DFT results

rVV10 gives C3H9ISn in P2_1/m (under 4.5 GPa pressure) (remark: doubtful: the cells may differ in a second way, such as a distortion that only some of them made, so their differences needn't come from the stated change; without LO-TO splitting) a highest optical phonon frequency at Γ of 3137 cm^-1.
MACE-MPA-0 (machine-learned potential) predicts that TiGe3 in Cmcm (remark: without LO-TO splitting) has a highest optical phonon frequency at Γ of 258 cm^-1.